Calculated properties

Q: What does vdW-DF give for the (10$\bar{1}$0) facet of HfTi$_{2}$N$_{3}$ (space group P$\bar{3}$m1) (slab thickness = 10.6 Å)?
A: The density of states within about 0.2 eV of the Fermi level is 0.448 states/eV per atom.

Task: estimate the PBEsol0 result for a neutral Sn vacancy in Sn3Ge3N8 (space group R-3m) (28-atom cell).
Answer: calculated gap between filled and empty levels 0.000 eV, net spin moment of the cell 4 μB and largest spin moment on one atom 0.493 μB

Task: estimate the rev-vdW-DF2 result for the (100) facet of FeB-type HfSi (slab thickness = 3.4 Å).
Answer: density of states within about 0.2 eV of the Fermi level 0.873 states/eV per atom

Task: estimate the PBEsol result for the (10$\bar{1}$0) facet of InGaO$_{3}$ II (slab thickness = 5.8 Å).
Answer: mean distance to the nearest neighbour 1.956 Å, distance between the film's outermost nuclei 4.779 Å and shortest distance between two atoms 1.819 Å

Task: estimate the PET-OMAD-S (machine-learned potential) result for rock-salt ScC (space group Fm$\bar{3}$m).
Answer: volume 12.4 Å³ per atom

Task: estimate the rev-vdW-DF2 result for PdSeO$_{3}$ (space group P2$_{1}$/m).
Answer: mean spacing of the layers 6.031 Å

Task: estimate the HSE06@PBE result for a two-dimensional (2D) nanosheet of Ga$_{2}$TeSe (space group P3m1) (1 layer thick) (remark: doubtful).
Answer: ionization energy 5.80 eV

Q: What does PET-OMAD-S+D3(BJ) (machine-learned potential) give for a sheet of Mo2SSe3 (space group Pmn21) (1 layer)?
A: The cleavage energy is 0.87 J/m².

Q: What does PBEsol give for the (100) facet of Bi$_{2}$Se$_{3}$ (space group Pnma) (slab thickness = 17.5 Å)?
A: The surface energy is 0.15 J/m².

Task: estimate the PBE result for WRuIr$_{2}$O$_{8}$ (space group P2/m).
Answer: density 9.954 g/cm³, mean distance to the nearest neighbour 1.972 Å, lattice constant a 4.624 Å, lattice constant b 3.107 Å, lattice constant c 9.261 Å and β of the conventional cell 90.83 °

Task: estimate the PET-OMat-S (machine-learned potential) result for Mo$_{2}$WO$_{9}$ (space group Cmmm).
Answer: volume 15.3 Å³ per atom

Task: estimate the PBE+D3(BJ) result for the Bi$_{\mathrm{Sn}}$ defect in SnGeSi$_{2}$O$_{8}$ (space group Pm) (1-in-4 replacement) (remark: doubtful: the moment doesn't fit the electron count, so bands are partly filled on this k-mesh).
Answer: net spin moment of the cell 0.889 μB and largest spin moment on one atom 0.168 μB

Task: estimate the PBE result for the (001) facet of NaH (space group Fm$\bar{3}$m) (slab thickness = 12.0 Å) (remark: doubtful: it includes the strain energy of another functional's geometry).
Answer: surface energy 0.19 J/m²

Q: What does RPBE give for the (100) facet of PdNiSi$_{2}$ (space group Pmn2$_{1}$) (slab thickness = 10.2 Å) (remark: doubtful: it includes the strain energy of another functional's geometry)?
A: The surface energy is 1.38 J/m².

Q: What does PBE give for the (11$\bar{2}$0) facet of GeSiCSn (space group P3m1) (slab thickness = 3.8 Å)?
A: The calculated band gap is 0.75 eV.

Q: What does PBEsol give for the P$_{\mathrm{N}}$ defect in Ta$_{2}$N (space group P$\bar{3}$m1) (1-in-9 replacement)?
A: The density of states within about 0.4 eV of the Fermi level is 0.411 states/eV per atom.

Q: What does revTPSS give for TaWO$_{4}$ (space group Cmmm) (remark: doubtful: the cell's symmetry or starting geometry may have kept it from a lower structure)?
A: The density of states within about 0.4 eV of the Fermi level is 0.408 states/eV per atom.

Task: estimate the r2SCAN+rVV10 result for a two-dimensional (2D) nanosheet of BiSbSe$_{2}$Te (space group R3m) (1 layer thick).
Answer: electron effective mass 0.11 electron masses

Task: estimate the PBE+D3(BJ) result for a two-dimensional (2D) nanosheet of Re$_{3}$Te$_{2}$Se$_{2}$Br (space group P$\bar{1}$) (N = 2 layers).
Answer: electron affinity 5.03 eV

Q: What does r2SCAN+D4 give for a two-dimensional (2D) nanosheet of AlIn$_{5}$TeSe$_{3}$S$_{2}$ (remark: doubtful: the cell and its end members may not have kept one structure)?
A: The energy of mixing from In6TeSe3S2 and Al6TeSe3S2 as such sheets is -9.281 meV/atom.

Q: What does PBEsol give for the S$_{\mathrm{Cl}}$ defect in Mg$_{2}$PCl (space group P$\bar{6}$m2) (1-in-8 replacement) (remark: doubtful)?
A: The net spin moment of the cell is 0.326 μB and the largest spin moment on one atom is 0.019 μB.

Q: What does r2SCAN give for the V$_{\mathrm{As}}^{0}$ defect in NiAs-type AlAs (space group P6$_{3}$/mmc) (72-site supercell) (remark: doubtful)?
A: The density of states within about 0.4 eV of the Fermi level is 0.127 states/eV per atom.

Task: estimate the RPBE result for the (010) facet of GaNbO$_{4}$ (space group Cmmm) (slab thickness = 6.7 Å).
Answer: electron affinity 4.13 eV

Q: What does PBEsol give for the (100) facet of lautite (CuAsS) (slab thickness = 11.3 Å)?
A: The surface energy is 0.48 J/m².